First-principles data

tetragonal YSc₂AlN₄ [I4/mmm], +1% strain applied along the [100] axis | PET-OMat-S (machine-learned potential) | energy relative to the unstrained cell 0.982 meV/atom | uniaxial stress, positive in tension 2.610 GPa
InS, sheet | PW91 | hole mass (harmonic mean over directions) 0.577 m_e
BaSc2ZrO6 [R32] | PBE+U+D3(BJ)-ATM (remark: doubtful) | hole mass (harmonic mean over directions) 0.990 m_e
alpha-quartz GeO2 [P3221], +3% biaxial strain in the (0001) plane | HSE06@PBE | theoretical band gap 5.19 eV; vs experiment: unstrained GeO2 (hexagonal, quartz type, P3121): band gap = 6.6 eV
tetragonal Pb₃ZrHf₂O₉ [P4/mmm] | LDA | energy of formation -2.85 eV/atom
Ti2C [Fd-3m], +1.5% biaxial strain in the (001) plane | PBEsol | theoretical band gap 0.00 eV
hexagonal Pr₅NiPb₃ [P6₃/mcm] | PBE | volume 30.8 Å³/atom
hexagonal WMo₂N₃ [P6̄m2] | PET-MAD-S 1.6 (machine-learned potential) | volume 10.0 Å³/atom
cubic Sr₂ZrTiO₆ [Fm3̄m], -2% strain applied along the [001] axis | PBE | energy relative to the unstrained cell 5.053 meV/atom | uniaxial stress, positive in tension -6.099 GPa
trigonal Zn₃S₂Se [P3m1], (0001) in-plane biaxial strain of -3% | PBEsol | energy relative to the unstrained cell 18.72 meV/atom | mean in-plane stress, positive in tension -4.834 GPa
4H-silicon carbide, initial space group P63mc | PBEsol+D3(BJ) | shear modulus (Hill average) 186.9 GPa | Young's modulus (Hill average) 439.1 GPa | elastic constant C11 501.0 GPa | elastic constant C12 117.5 GPa | elastic constant C13 57.53 GPa; vs experiment: Young's modulus = 480 GPa (4H, single crystal, 298 K, p-type layer, doubly-clamped beams, resonant beam frequency), C11 = 502 GPa (hexagonal (4H, 6H), single crystal, one value given for both 4H and 6H), C12 = 95 GPa (hexagonal (4H, 6H), single crystal, one value given for both 4H and 6H), C13 = 56 GPa (hexagonal (4H, 6H), single crystal, one value given for both 4H and 6H); SiC (phase not stated): shear modulus = 181 GPa (ceramic, 99.99% pure)
trigonal CdZnO₂ [P3m1] | PBE (remark: doubtful: it includes the strain energy of another functional's geometry) | energy of formation -1.19 eV/atom